DFT results

Compound, Space group, Case, Method, Formation energy [eV per atom]
HfSe2, R-3m, "nanosheet, 1L", LDA, -1.27